Computed values

formula, space group, case, method, reciprocal of the direction-averaged inverse hole effective mass [m₀], largest on-site spin moment [μ_B]
C4H10Br2CuN10, "P-1, triclinic", 8 GPa, r²SCAN+D3(BJ), 2.664, 0.592